When a (11-20)-oriented surface of Ga3As2Sb (P3m1) (6.2 Å thick film) is calculated with RPBE, the electron affinity (EA) is 4.21 eV. We ran PBE+D3(BJ) on a (11-20)-oriented surface of lithium aluminum disulfide (LiAlS2) (R3m) (9.5 Å thick film) (remark: doubtful: it includes the strain energy of another functional's geometry) and found that its surface energy σ is 0.57 J/m². When an ultrathin sheet of Cd2AsBr (R3m) (2-layer stack) is calculated with LDA (remark: doubtful), the E_vac − EF is 4.83 eV. When a (100)-oriented surface of ε-SnAg3 (12.2 Å thick film) is calculated with r2SCAN+rVV10, the electronic density of states near the Fermi level (within about 0.2 eV) is 0.281 states/eV per atom. When a sheet of HfSSe (Cm) (2 layers) is calculated with HSE06@PBE, the E_vac − E_VBM is 6.14 eV. We ran PBE+D3(BJ) on a neutral missing selenium atom (site 1 of 4) in ordered In0.75Ga0.25Se (P3m1) (32-site supercell) and found that its mean outward displacement of first-shell atoms from the defect site is -0.266 Å and its largest atomic shift in the host crystal is 0.273 Å. When a bismuth-on-molybdenum substitution (next to 6 Te) in MoSeTe (P-6m2) (substituted fraction x = 1/8) is calculated with SevenNet-l3i5+D3(BJ) (machine-learned potential), the substitutional energy is 2.92 eV. When a neutral oxygen interstitial in Ga2La (P6/mmm) (Ga-rich environment, 24 atoms per supercell) is calculated with r2SCAN+D4 (remark: doubtful: it includes the strain energy of another functional's geometry), the formation enthalpy is -3.82 eV. We ran PBEsol on a (11-20)-oriented surface of PbSiGe2 (R3m) (10.4 Å thick film) and found that its E_vac − EF is 4.60 eV. We ran RPBE on an iron-on-titanium substitution in rhombohedral BTO (substituted fraction x = 1/7) and found that its net spin magnetisation per cell is 4 μ_B and its max. atomic spin moment ms is 3.144 μ_B. When a (001)-oriented surface of Al2Ti (Cmcm) (7.5 Å thick film) is calculated with SevenNet-0 (machine-learned potential), the surface energy σ is 1.44 J/m². When a (100)-oriented surface of IrSbS (Pmn21) (3.8 Å thick film) is calculated with PET-MAD-S 1.6 (machine-learned potential), the surface energy σ is 1.04 J/m². We ran PBE on the (101) surface of Na4SSe (P4/mmm) (15.3 Å film) (remark: doubtful: it includes the strain energy of another functional's geometry) and found that its surface energy σ is 0.22 J/m². We ran PBEsol on the (010) surface of Cd2SnO4 (Pbam) (10.0 Å film) and found that its electron affinity (EA) is 5.30 eV. When GeSb2Se4 (R3m) is calculated with vdW-DF-cx, the calculated width of the largest electronic gap close to EF is 0.356 eV and the calculated highest occupied to lowest unoccupied eigenvalue gap is 0.356 eV. When Al3Ga2InP6 (Cm) is calculated with PBE, the volume is 21.7 Å³/atom. We ran r2SCAN on Cl substituting for O in CdZnO2 (R-3m) (7.14% Cl) and found that its electronic density of states near the Fermi level (within about 0.4 eV) is 0.040 states/eV per atom. We ran r2SCAN on a (001)-oriented surface of NiTiGe (Pnma) (10.5 Å thick film) (remark: doubtful: it includes the strain energy of another functional's geometry) and found that its surface energy σ is 2.51 J/m². We ran HSE06@PBE on an ultrathin sheet of ordered In0.5Ga0.5Se0.5Te0.5 (P3m1) (layer count 1) and found that its calculated minimum direct band gap is 1.026 eV. We ran PBEsol on a (11-20)-oriented surface of GaIn2As2Sb (P3m1) (6.5 Å thick film) and found that its electron affinity (EA) is 4.58 eV. When a (11-20)-oriented surface of HfIn2MgO6 (P-3m1) (3.5 Å thick film) is calculated with PET-OMAD-S (machine-learned potential), the surface energy σ is 0.63 J/m². When an ultrathin sheet of WSeTe (Pnma) (2-layer stack) is calculated with HSE06@PBE, the calculated band gap is 1.43 eV. When a (10-10)-oriented surface of hexagonal cadmium telluride (8.1 Å thick film) is calculated with PBE, the mean nearest-neighbour distance is 2.798 Å, the height difference between the highest and lowest nuclei in the film is 5.977 Å and the separation of the closest pair of atoms is 2.752 Å. When a (11-20)-oriented surface of Ca4Sb2Se (P-6m2) (12.4 Å thick film) is calculated with PBEsol, the electron affinity (EA) is 2.77 eV.